Calculated properties

At the PBE level, Na₂HCl (space group R3̄m) (under biaxial strain of -0.5% in the (101̄0) plane) shows a volume per atom of 19 Å³/atom.

According to r2SCAN, ordered In₀.₂₅Ga₀.₂₅Al₀.₅P (space group Cm) has a mass density of 3.479 g/cc, an average distance from each atom to its closest neighbor of 2.380 angstrom, an a-axis length of 13.07 angstrom, a lattice parameter b of 3.939 angstrom, a unit cell dimension c of 6.823 angstrom and a lattice parameter β (conventional cell) of 99.98 °.